Simulation summary

crystal	symmetry	case	method	remark	result
amorphous ternary oxide containing indium and gallium in a mole ratio of 1 to 1	-	In atom (bonded to 5 O; 2.58 Å from the defect) at interstitial H (charge -1; as a hydroxyl; nearest metals Ga at 2.3 Å, Ga at 2.6 Å, In at 2.6 Å, Ga at 2.7 Å and In at 2.7 Å)	HSE06 on r²SCAN geometries	such values missed their lab check, which had only other elements; a learned potential made the glass; metals trap two of the electrons, and in HSE06 such forms are almost never as stable as charge +1; includes a lasting rearrangement of the glass	¹¹⁵In quadrupolar coupling constant C_Q -189 MHz
silicon-rich amorphous SiN:H containing 13 at.% hydrogen (modeled as Si52N56H16)	-	reaction Si-Si + H2 → Si-H + H-Si of one molecule with one Si-Si bond, at one 2.43 Å bond picked as typical, with the attacked Si bonded to 1 H, 2 N and 1 Si, and the leaving Si to 3 N and 1 Si at angles of 91°, 98° and 145° to the bond, in the product	r²SCAN+rVV10	the glass is a bond-switching model	net Bader charge of the silicon atom under attack 2.87 e; QTAIM charge of the leaving Si atom 2.98 e; partial charge (Bader) on the attacking H of the molecule -0.65 e; Bader charge on the transferred H atom -0.67 e
Al6Re	Cmcm	off-center Cl on Re's site	PBEsol + defect scattering theory	not checked against measurements; only the initial slope, as a whole at.% may add far less; may depend on the cell's size	direction-averaged residual resistivity per atomic percent in the dilute limit 162 μΩ cm per at.%
A-La2O3	-	complex formed by Si at the La position and the O vacancy (SiLa–VO), charge +3, at a 4-fold site of O, 6-fold site of O and a 4-fold site of O, C1 symmetry, local vibrational mode: the 2nd highest of 4	HSE06 at r²SCAN's lattice	its lab check passed, but had no case like this	wave number within the harmonic approximation 833 cm^-1
single rhodium atom substituted into the titanium lattice 2.2 Å beneath the (0001) face	-	-	RPBE on rescaled rev-vdW-DF2 geometries	the same calculation in rev-vdW-DF2 missed its lab check on pure metals; magnetic, but relaxed without spin	Rh_Ti defect formation energy with chemical potentials from solid Rh and solid Ti -0.92 eV; E_segr from a like site at 4.5 Å depth to this site (negative if exothermic) 0.07 eV
amorphous In-Zn oxide (In:Zn = 1:2)	-	O atom (neighbours Zn at 1.98 Å (which has 5 O), Zn at 1.98 Å (4 O), In at 2.14 Å (5 O), In at 2.17 Å (5 O)), defect-free, quenched sample 3, rearranged to a lower form, 1 eV broadening, energy scale calibrated to ZnO's measured peak	r²SCAN with a full core hole	not checked against measurements; a learned potential made the glass	peak absorption cross section at the oxygen K edge (1st peak out of 3) 1.17 Mb; X-ray absorption cross-section σ at the 2nd of 3 O K-edge peaks 0.74 Mb; O K-edge XAS peak height (absolute cross section, 3rd of 3 peaks) 0.54 Mb
self-trapped holes (a peroxide at charge +2) in amorphous InGaZnO4 (cooled at 3 K/ps)	-	on atoms within a few Å of an O site at the top of the valence band, originally bonded to Ga at 1.86 Å, Zn at 2.01 Å, Ga at 2.08 Å, Zn at 2.16 Å, Fermi level at the conduction band minimum, against the perfect film	HSE06 (relaxed in HSE06)	a learned potential made the glass; not checked against measurements, and a related check on crystals missed; one site in one model	ΔE_f (charge +2) 3.11 eV
clean Co(0001)	-	O atom (bonded to C, and to 3 Co of the surface) of intact adsorbed butanal, 1.19 nm⁻² coverage	r²SCAN on r²SCAN+rVV10 geometries	-	ground-state QTAIM charge of O -1.13 e; O Bader charge (core-hole state, incl. hole charge) -0.75 e; screening electrons gained by the adsorbate with the core hole (Bader count, which overstates charge transfer) 0.77
tetragonal SrTiO3	I4/mcm	Mn on Ti's site, net spin 4 μB at charge -1 and 5 μB at charge -2	HISS	depends on the cell's size; may include a distortion of the host itself; such values missed their lab check	vertical photoionization energy for electron emission from charge state -2 2.48 eV; vertical emission energy for radiative hole capture at charge state -2 1.58 eV
aqueous reaction H3PO4 + Ga(OH)2(NHGaCl2(H2O))(H2O) → P(O)(OH)2(OGaCl2(H2O)) + Ga(OH)2(NH2)(H2O)	-	1 M undissociated species in pure water, implicit solvent only	r²SCAN-D4/SMD//B3LYP-D4	checked against only a few measurements	free energy of reaction ΔG_r (T = 25 °C) -30.3 kJ/mol
α-quartz GeO2	P3121	B on Ge's site, charge -1, C2 symmetry, local vibrational mode: the 2nd highest of 4, in a phonon gap	PBEsol at r²SCAN's lattice	its lab check passed, but had no case like this	wave number within the harmonic approximation 764 cm^-1
zinc-blende ZnS(110) with one H2S per top-layer Zn, one third dissociated into SH and H	-	etch step *Zn + *SH + HF(g) + NH3(g) → *Zn-F + H2S(g) + NH3(g) (HF turning SH into H2S, with NH3 as the proton's relay), surface unit cell of 1.22 nm²	r²SCAN+rVV10	not checked against measurements	coadsorption energy of the two molecules before reaction (negative = bound) -1.38 eV; E_rxn, isolated reactants to isolated products 0.05 eV
MoSi2	I4/mmm	O trapped at a vacancy of Mo, O next to 3 Si	r²SCAN+rVV10 on rescaled r²SCAN geometries	not checked against measurements	ZPE-uncorrected E_bind(O_i–vacancy) with attraction taken as positive 3.44 eV; vacancy trap binding energy for the oxygen interstitial (attraction positive, r2SCAN ZPVE included) 3.46 eV
beta-SiC	-	Cu at the Si position (CuSi), μ_tot(q = 0) = 3 μB, μ_tot(q = -1) = 2 μB	DFT (r2SCAN)	the spin is unsure; such values missed their lab check	lattice relaxation energy in charge state 0, starting from the relaxed structure of charge state -1 0.24 eV; electron–phonon coupling strength (Huang–Rhys factor) in charge state 0, from the geometry of charge state -1 4.0; effective vibrational energy ħΩ of the charge 0 state along the 0/-1 configuration coordinate 46 meV; lattice relaxation energy in charge state -1, starting from the relaxed structure of charge state 0 0.24 eV; electron–phonon coupling strength (Huang–Rhys factor) in charge state -1, from the geometry of charge state 0 4.0; effective vibrational energy ħΩ of the charge -1 state along the 0/-1 configuration coordinate 48 meV
H GB diffusion in fcc Ir (along the Σ3(111)[1-10] STGB)	-	-	DFT (PBEsol)	the same calculation in r2SCAN missed its lab check	interstitial H migration energy along [1-10] 0.40 eV; interstitial H migration energy along [11-2] 0.40 eV
Ge dangling-bond defect of the Ge_2O≡Ge type near the interface of Al2O3 on Ge(001)	-	0.3 Å into the Ge from interface 2, the lower (001) face of Ge against Al2O3, total charge 0, reaction: Ge-H + H2O → Ge-OH + H2	DFT (r2SCAN)	one path at one site in one model; not checked against measurements	relative energy of the initial configuration (zero: neutral passivated defect alone + gaseous H2O) 0.20 eV; TS energy vs. isolated neutral passivated site + H2O(g) 1.87 eV; energy of the final configuration relative to an isolated uncharged passivated centre and one H2O molecule in vacuum 1.12 eV
zirconium silicide (ZrSi2)	Cmcm	Cl in an interstitial position (Cl_i), lowest-energy site, Cl kicks out Si and occupies its site, Cl coordinated by 2 Zr and 7 Si, host Si displaced off-lattice	DFT (r2SCAN)	-	ħω_min of the three Cl normal modes (frozen host) 19 meV; second-lowest of the three local vibrational mode energies of Cl (host atoms fixed) 22 meV; highest of the three localised-mode energies of chlorine (frozen host) 43 meV
amorphous ternary oxide containing gallium and zinc in a mole ratio of 1 to 2	-	Ga atom (bonded to 4 O; 3.97 Å from the defect) at an O vacancy (charge 0; the missing O was bonded to 1 Ga and 2 Zn; nearest metals Zn at 1.3 Å, Ga at 1.6 Å, Zn at 2.2 Å, Zn at 3.4 Å and Ga at 3.4 Å)	DFT (r2SCAN)	not checked against measurements; a learned potential made the glass; with the core hole its sign may differ	Ga 1s XPS binding energy shift (initial-state approximation) referenced to the mean of all Ga sites in the defect-free film 0.18 eV; initial-state contribution to the Ga 1s binding energy shift, referenced to the same atom with no defect present -0.05 eV
θ-Al2O3	C2/m	complex formed by Si at the Al position and Si at the Al position (SiAl–SiAl), global-minimum configuration found for each charge state	hybrid DFT (HSE06)	the pair may not be bound; not checked against measurements	P_min (q = +2, E_F at VBM), lowest principal value of the elastic dipole tensor P_ij (P > 0 for expansion) -8.7 eV; intermediate principal value of the elastic dipole tensor (positive = expansive) for charge state +2, Fermi level at the VBM -3.6 eV; largest elastic dipole eigenvalue at charge +2, Fermi energy at the valence-band maximum (positive if the lattice expands) -0.4 eV
W_Cu substitution at the (112)[1-10] STGB in θ-CuAl2	-	solute coverage of 1.21 nm⁻²	r²SCAN + Landauer transport	this method missed its lab check on pure metals' clean boundaries; may include another fault beside the boundary; a lower structure may exist; may not be converged	added area-specific resistance vs. the undoped boundary 0.325 fΩ m²; area-normalized resistance 0.913 fΩ m²; mean electron reflection probability 47.6 %; Landauer conductance per unit cross-sectional area 0.5212 ×10¹⁵ S/m²
isolated Rh adatom on Rh(111) with 0.25 ML of Mn substituted into the surface layer	-	-	transition-state theory on RPBE with PBEsol's prefactor	not checked against measurements; the program warned about an electronic state; the added element's arrangement is assumed; only a scale, as the barrier is under 3 kT	single-path hopping rate in the most favourable direction at 400 °C 1e+11 s⁻¹
Si3N4	-	PKA on the N sublattice, β-Si3N4-type, C3-axis site, 3 Si neighbours, 182-atom cell, 0 K, knock-on aimed about 3° off one bond, toward its partner, 3° from the nearest bonded-neighbour direction, 87° to the c axis, miss distance 0.1 Å to the Si atom 1.7 Å ahead	r²SCAN molecular dynamics	not checked against measurements; may depend on what counts as a vacant site; there may be one vacancy fewer; a lower window of damage may have been missed	TDE for Frenkel pair production (PKA or any other atom) 53.8 eV
monoclinic HfO2	-	complex formed by In at the Hf position and Nb at the Hf position (InHf–NbHf), charge -1, spin 1/2, about C1 symmetry, nucleus: O with 1 Nb at 1.94 Å, 1 Hf at 2.10 Å and 1 In at 2.13 Å, 1.94 Å from the atom with the most spin	hybrid DFT (HSE06)	-	principal component of A(¹⁷O) with the smallest absolute value -4.12 MHz; oxygen-17 hyperfine interaction tensor eigenvalue with the middle absolute value 6.46 MHz; ¹⁷O A-tensor eigenvalue of largest magnitude 11.4 MHz; core-polarisation term of the isotropic ¹⁷O HFCC 0.06 MHz
loss of one H atom from adsorbed HCOOH to the Mo(110) surface, leaving HCOO* and H*, at a CH2CHCHCH2 precoverage of 1.8 per nm²	-	1.12 nm² surface supercell	harmonic transition-state theory on r²SCAN+rVV10//rev-vdW-DF2	the same calculation in rev-vdW-DF2 missed its lab check on clean surfaces' barriers; the layer has a lower arrangement that the search missed; any barrier to entering the layer is left out	log10 of the reactive sticking coefficient at 300 °C, neglecting site blocking by the layer 0.0